crystal, symmetry, case, method, Bader charge of the Cu atom in charge state +2 [e], Bader charge of the Cu atom in charge state +1 [e], Bader charge of the Cu atom in charge state -1 [e]
alpha-quartz SiO2, P3221, interstitial Cu, r²SCAN, 1.27, 0.73, -0.06